Computed values

At the B3LYP level, SrCu7P8N16 (#82) shows a net spin moment of 0.00 Bohr magnetons per atom.

According to r²SCAN+rVV10, the Tm-Ag-Sn compound TmAgSn (#186) has a modulus of elasticity in shear of 48 GPa and an elastic modulus (E) of 121 GPa.

According to the study of a defect in DD-RSH-CAM (with r²SCAN's lattice and size correction), interstitial P in 3C-SiC (F-43m) has a donor level below the CBM (DD-RSH-CAM) of 0.50 eV and a DD-RSH-CAM energy separation between the deepest defect level and the nearer of the VBM and CBM of 1.02 eV.

At the r²SCANh level, Magnéli phase V5O9 (P-1) shows a computed electronic band gap of 0.86 eV. Experimentally, it has a band gap of 0.2 eV.

According to DFT-r2SCAN, a (010) slab of Mg16NS15 (#42) (remark: perhaps lowered by a distortion) has a surface formation energy of 0.77 J/m².

At the DFT-PBEsol level, titanium chromium carbide (Ti2Cr2C3) (#166) shows a density ρ of 5.71 g/cm3, a decomposition energy (negative if stable) of 75 meV per atom and a DOS(E_F) of 0.67 per eV per atom.

At the DFT-HSE06 level, zinc dioxide (ZnO2) (#205) shows a formation energy from the elements of -0.78 eV/atom. In experiments on it, the formation enthalpy is -300 kJ/mol.

At the DFT-r2SCAN level, silver magnesium fluoride (Ag26MgF27) (#225) shows a net spin moment of 0.00 Bohr magnetons per atom.